Simulation summary

Cu₂MgGeSe₄ (001) (I-42m, no. 121) / DFT (r2SCAN) / ionisation energy: 5.01 eV
chalcopyrite BeSiAs₂ (I-42d, no. 122) / hybrid DFT (HSE06) / lattice thermal conductivity (LTC) along the highest-LTC direction, HSE06-BTE, 300 K: 141.69 W/mK
TbCrO₄ (I4₁/amd, no. 141) / DFT (r2SCAN) (remark: 4f levels left out) / calculated energy band gap: 0.00 eV
NaGaTe₂ (I4/mcm, no. 140) / r2SCANh, of the electrons alone, at long wavelengths / refractive index anisotropy (Δn): 0.430 / refraction index: 2.740
orthorhombic LiGaSe₂ / G0W0@r2SCAN / offset of the lowest direct bandgap above the fundamental bandgap in one-shot GW before excitonic corrections: 0.00 eV
Cu₅Cr₂O₁₀ (P-1, no. 2) / r2SCAN+U / MFP above which phonons contribute half of κ_L at room temperature from the Boltzmann transport equation with r²SCAN+U: 31.0 nm / Γ_4ph/Γ_total of heat-carrying phonons at room temperature (r2SCAN+U, BTE): 18.5 % / Δκ_lat/κ_lat on full isotopic enrichment of every element (r2SCAN+U, 300 K): 0.23 %
Mn2FeGa3 (Cmce) / DFT (r2SCAN) / density ρ: 7.58 g cm⁻³ / energy relative to the most stable decomposition products: 6 meV/atom / cohesive energy: 3.47 eV/atom / DOS at E_F: 0.28 per eV per atom
scheelite-type CaZnF₄ / PBE0 / total magnetic moment per atom: 0.00 μ_B/atom
CaNbN2 (R-3m), double counting: following, bands: r2scan, kelvin: 600, wavelength: 633 / r2SCAN+DMFT at 600 K with a U on the anions / paramagnetic gap from the DMFT optics calculation: 0.0 eV / reflectance at a wavelength of 633 nm from dynamical mean-field theory: 23 % / DMFT absorption coefficient at 633 nm: 13.8 per μm / ratio of DMFT to DFT optical spectral weight up to 0.5 eV: 92 % / solar absorptivity of the planar metal surface from dynamical mean-field theory: 57 % / visible light transmittance of a 10 nm metal film (DMFT): 79.5 %
CdGa4As4Se (R3m), temperature: 300 / hybrid DFT (HSE06) / c-axis lattice thermal conductivity at room temperature from the Boltzmann transport equation with HSE06: 6.78 W/mK
Ac₂PbGe₂ (Cmmm, no. 65), NM calculation / r2SCAN+rVV10 / density ρ: 9.08 g cm⁻³ / cohesive energy: 4.56 eV/atom / DOS at E_F: 0.56 per eV per atom
Zn₂Sn₂Sb₃As (C2, no. 5), gap: HSE06, wavelength: 365, period: 100, width: 30, height: 250 / Meep, on r2SCAN with the gap of HSE06 (remark: a lower bound) / extinction ratio of the wire grid at 365 nm: 66.5 dB
β-ThSi₂ / DFT (r2SCAN) / calculated energy band gap: 0.00 eV; vs observed: band gap 0 eV (β, a metal, no gap)
MgAu₂GeSe₄ (I-4, no. 82) / r2SCAN+rVV10 / formation energy per atom: -0.36 eV/atom
V₂SnC MAX phase (10-12) / DFT (r2SCAN) / E_vac − E_F: 3.86 eV
sulvanite-type Cu₃TaS₄ / DFT (r2SCAN) / bulk modulus B: 42 GPa